ordered Zr₀.₂₅Ti₀.₇₅As₀.₅P₀.₅ [#156] / DFT-r2SCAN / real relative permittivity (n² − k²) at 633 nm 0.84 / imaginary dielectric function ε2(633 nm) 21
Rb₂KTiCl₆ [#71] / r²SCAN+U+rVV10 shifted to the HSE06 gap / refractive index at 589 nm for light polarized along a 1.70 / refractive index for 589 nm light polarised parallel to the b-axis 1.69 / refractive index along the c axis at 589 nm 1.68
Sc₃Ni [#71] / DFT-r2SCAN / density of states at the Fermi level 1.05 per eV per atom
Sr₂NiV₁₁O₂₂ [#6] / r²SCAN+U / magnetisation μ0M 0.21 T
CrRuF₆ [#148] / r²SCAN+U / me* 28.00 m0
LiTlReCl₆ [#163] / r²SCAN+rVV10 shifted to the HSE06 gap / direct optical absorption onset E_onset at 1 μm⁻¹ 2.92 eV / calculated absorption onset relative to the band gap 0.10 eV / direct optical absorption onset E_onset at 10 μm⁻¹ 3.09 eV / optical absorption coefficient for vertical transitions at a wavelength of 589 nm 0.00 per μm / maximum theoretical PV efficiency for a 0.5-micrometer-thick absorber (direct absorption only) 4.6 %
KBS₂ [#167] / DFT-r2SCAN / E(VB) − E(VB−1) 0.12 eV
Y2Rh2O7 [Fd-3m] / DFT-r2SCAN / shortest Rh–O distance 1.99 angstrom / shortest Y–O distance 2.19 angstrom
HfSn(BO₃)₂ [#148], 119Sn Mössbauer effect / DFT-r2SCAN / isomer shift (IS) at the Sn site relative to CaSnO₃ or SnO₂ 4.57 mm/s / quadrupolar splitting for Sn 0.21 mm/s / EFG Vzz (Sn) -2.49 ×10²¹ V/m² / Sn-site field-gradient asymmetry parameter 0.00
BaAgN [#12] / r²SCAN+rVV10 / real relative permittivity (n² − k²) at 633 nm 0.90 / imaginary dielectric function ε2(633 nm) 10
GeSb₄Te₆S [#164] / DFT-HSE06 / calculated minimum direct band gap 0.49 eV / calculated fundamental gap including spin–orbit effects 0.16 eV / calculated lowest direct bandgap including spin-orbit interaction 0.16 eV
TaNb14Sb [P4/mmm] / DFT-r2SCAN / interband part of Im ε(ω) at a photon energy of 0.5 eV 96 / interband part of Im ε(ω) at a photon energy of 0.75 eV 78 / interband part of Im ε(ω) at a photon energy of 1 eV 48 / interband part of Im ε(ω) at a photon energy of 1.25 eV 35 / interband part of Im ε(ω) at a photon energy of 1.5 eV 26 / interband part of Im ε(ω) at a photon energy of 2 eV 19
K₃Ce₃PaS₈ [#166] / r²SCAN+rVV10 / valence-band effective DOS at room temperature 5.6e+20 cm⁻³ / spacing between the uppermost valence band and the next one of like spin 0.24 eV / energy offset to the valence-band maximum of the other spin channel 2.44 eV
Tl₃DyBi₂S₆ [#12] / r²SCAN+rVV10 / E(VB) − E(VB−1) 0.65 eV
Ti₁₂CuZn₃ [#123] / DFT-r2SCAN / density ρ 5.41 g/cm3
ordered Sn₃AsTe₁.₅Se₀.₅ [#12] / r²SCAN+rVV10 / stiffness matrix element C46 -6.9 GPa
Ba4PdBi2Sb2 [C2/m] / r²SCAN+rVV10 shifted to the HSE06 gap / refractive index in the long-wavelength limit 3.56 / ε∞ 12.7 / optical constant n at 589 nm 3.99 / long-wavelength birefringence 0.451 / birefringence value (Δn) at λ = 589 nm 1.053 / direct optical absorption onset E_onset at 1 μm⁻¹ 1.03 eV
perovskite DyNiO₃ [#62] / r²SCAN+U / density ρ 8.46 g/cm3
CeCoSi [#129] / DFT-r2SCAN / volume per atom 18.6 Å³/atom
NaYW₂O₈ [#82] / DFT-HSE06 / calculated band-gap energy 5.42 eV
Rb₂PdRh₂S₄ [#69] / r²SCAN shifted to the HSE06 gap / refractive index at 589 nm for light polarized along a 3.02 / refractive index for 589 nm light polarised parallel to the b-axis 2.95 / refractive index along the c axis at 589 nm 2.56
kagome LuV₆Sn₆ / DFT-r2SCAN / reflection dip wavelength λ_dip 390 nm / R at the reflectance dip 41 %
FeMoO₄ [#14] / r²SCAN+U / electron effective mass at 9° from the a axis 9.2 m0 / electron m* (∥ b) 11 m0 / electron mass 9° off the ab-plane normal 24 m0
Ti₆Ir₅Ga [#12] / DFT-r2SCAN / slope of ln(magnetic moment) vs. ln(volume) 1.05 / inverse volume compressibility 215 GPa
RhPd₃Si₄ [#6] / DFT-r2SCAN / interband part of Im ε(ω) at a photon energy of 3 eV 16 / interband part of Im ε(ω) at a photon energy of 5 eV 11
Zr₂Ru₅ZnB₂ [#127] / DFT-r2SCAN / mean imaginary dielectric constant ε₂ due to interband transitions at wavelengths of 800 to 2500 nm 34
Tl₆PoO₁₂ [#148] / DFT-r2SCAN / EFG Vzz (Tl) -27.0 ×10²¹ V/m² / Tl-site field-gradient asymmetry parameter 0.41 / EFG Vzz (Po) 4.66 ×10²¹ V/m² / Po-site field-gradient asymmetry parameter 0.00
Cs₂B₁₂H₁₂ [#202] / DFT-HSE06 / calculated band-gap energy 6.47 eV
LaYbS₃ [#62] / DFT-r2SCAN / bandgap pressure coefficient αP 5.0 meV/GPa / calculated band gap volume deformation potential -0.33 eV / calculated volume deformation potential of the minimum direct band gap -0.46 eV / slope of ln(magnetic moment) vs. ln(volume) -0.04 / inverse volume compressibility 65.7 GPa
K₃Na₃MnCl₈ [#166] / DFT-HSE06 / calculated band-gap energy 5.28 eV
Ba₂Nd₂Cu₂Ti₂O₁₁ [#123] / r²SCAN+U / enthalpy of formation -2.96 eV/atom
MnRh₅Zn₆ [#71] / DFT-r2SCAN / EFG Vzz (Mn) 2.02 ×10²¹ V/m² / Mn-site field-gradient asymmetry parameter 0.86 / magnitude of CQ(Mn) 16.1 MHz / highest nuclear quadrupole resonance frequency of manganese 4.35 MHz